Simulation summary

SiH4(ads) on TiSi(210) (Si-term., b < c < a); rev-vdW-DF2; shortest bond from adsorbate Si to surface Ti 2.68 Å; shortest bond from adsorbate Si to surface Si 2.88 Å; shortest bond from adsorbate H to surface Ti 1.85 Å; longest Si-H bond length within the adsorbate 1.64 Å
SiH4 adsorbed on the Si/Ti-terminated Ti5Si3(0001) surface; rev-vdW-DF2 (remark: the program warned about an electronic state); shortest bond from adsorbate Si to surface Ti 2.59 Å; shortest bond from adsorbate H to surface Ti 1.86 Å; longest Si-H bond length within the adsorbate 1.65 Å
SiH2F2 adsorbed on Si-terminated C49-TiSi2(021) (axes a < c < b); rev-vdW-DF2 (remark: some starts fell apart, so it may be short-lived); shortest bond from adsorbate Si to surface Ti 3.05 Å; shortest bond from adsorbate H to surface Ti 1.89 Å; longest F-Si bond length within the adsorbate 1.61 Å; longest Si-H bond length within the adsorbate 1.54 Å